First-principles data

[transition-state theory on r2SCAN+rVV10] a-SiO2 with a surface OH coverage of 4.1 per nm², reaction Ru(tmm)(CO)3 → Ru(tmm)(CO)2* + CO (Ru(tmm)(CO)3 = tricarbonyl(trimethylenemethane)ruthenium) at a full inhibitor layer of HCOOH (bound by HCOOH + OH* → CHO2* + H2O; 4.1 per nm²), less one molecule per cell,, supercell area 1.45 nm², p_gas = 10 Pa (remark: not checked against measurements; one patch of a glass that a learned potential made; the slab has a lower form; with estimated vibrations): log10 of the attempt frequency for reaction from the adsorbed state in s⁻¹ at 250 °C = 11.9, log k (base 10, k in s⁻¹) for the surface reaction from the adsorbed state at 250 °C = -6.0